Task: estimate the LAK result for MgSrO2 in P3_121, No. 152.
Answer: m_e* 0.42 mₑ

Q: What does GGA-PBEsol give for MnNaKH6 in F-43m, No. 216 (remark: doubtful)?
A: The directionally averaged hole effective mass (harmonic mean) is 1.430 mₑ.

Q: What does r²SCAN+rVV10 give for Cl at the O position (Cl_O) (site 1 of 3) in GaYO3 in C2/c, No. 15 (1 out of 24)?
A: The net magnetic moment of the simulation cell (spin only) is 1 μ_B and the largest local spin magnetic moment μ_spin is 0.074 μ_B.

Q: What does optB88-vdW give for In substituting for Al (8-fold site) in TiIr2RhAl4 in R-3m (1 in 16) (remark: not the ground state)?
A: The density of states N(E) averaged over approximately E_F ± 0.4 eV is 0.579 states/eV per atom, the spin polarization ratio near the Fermi energy is 37.84 %, the net magnetic moment of the simulation cell (spin only) is 6.836 μ_B and the largest local spin magnetic moment μ_spin is 1.095 μ_B.

Task: estimate the r²SCAN+rVV10 result for the (100) surface plane of MnSr2TeO6 in I4/m, No. 87 (5.6 Å slab) (remark: not the ground state).
Answer: largest local spin magnetic moment μ_spin 2.445 μ_B

Task: estimate the BEEF-vdW result for a 2D sheet of ordered WS1.5Te0.5 in C2/m, No. 12 (3L) (remark: doubtful).
Answer: CBM depth below vacuum 4.70 eV

Task: estimate the N12 result for Lu at the Ac position (Lu_Ac) in AcHO2 in P2_1, No. 4 (1 out of 8).
Answer: computed widest gap in the density of states around E_F 3.623 eV and computed energy separation between the highest filled and lowest empty states 3.623 eV

Q: What does HSE give for the (100) surface plane of Pd2Mo in Cmcm, No. 63 (4.1 Å slab)?
A: The work function φ is 5.27 eV.

Q: What does PET-OMat-S (machine-learned potential) give for NiCu3ScLa in P3m1, No. 156?
A: The atomic volume is 17.9 Å³/atom.

Task: estimate the rev-vdW-DF2 result for Tl at the Al position (Tl_Al) in Al2NiSr in Cmcm, No. 63 (1 out of 16) (remark: doubtful: it includes the strain energy of another functional's geometry).
Answer: ΔE_sub 0.77 eV

Task: estimate the r²SCAN result for a neutral H interstitial (H_i) in ZrCo6Si4 in P-6m2, No. 187 (33-atom supercell).
Answer: density of states N(E) averaged over approximately E_F ± 0.4 eV 0.589 states/eV per atom

Task: estimate the HSE result for C at the O position (C_O) (6-fold site) in Ta2SrBa3O9 in P-3m1, No. 164 (C doping level: 11.1%).
Answer: lattice constant c 7.506 Å, mean distance between the dopant and its 2 nearest neighbours 2.348 Å and volume change per atom 3.054 %